[r2SCAN+rVV10] Cs2SrCeSe4 (space group P2/m): energy separation ΔE to the next valence band = 0.12 eV
[r2SCAN+rVV10] PtC4O2N2H10Cl2 (space group P-1, #2): energy separation ΔE to the next valence band = 0.18 eV